formula & space group & functional & remark & result \\
\hline
orthorhombic BaCaLa$_2$O$_5$ & Immm, No. 71 & OFR2 & doubtful & directionally averaged hole effective mass (harmonic mean) 0.990 m0 \\
orthorhombic InAlBP$_3$ & Pmn2$_1$, No. 31 & GGA-PBEsol & - & directionally averaged hole effective mass (harmonic mean) 0.286 m0; polycrystalline shear modulus in the Voigt-Reuss-Hill approximation 52.48 GPa; VRH-averaged elastic modulus E 132.1 GPa; polycrystalline Poisson's ratio ν (Hill average) 0.259; empirically estimated Vickers hardness 7.924 GPa \\
Pb2SnCdSe4 & Pm & GGA-PBEsol & - & directionally averaged hole effective mass (harmonic mean) 0.366 m0 \\
tetragonal Ag$_2$BiGaTe$_4$ & I$\bar{4}$, No. 82 & LDA & - & directionally averaged hole effective mass (harmonic mean) 0.442 m0; elastic stiffness constant C$_{11}$ 59.50 GPa; elastic stiffness constant C$_{12}$ 48.26 GPa; elastic stiffness constant C$_{13}$ 48.02 GPa; elastic stiffness constant C$_{33}$ 63.04 GPa \\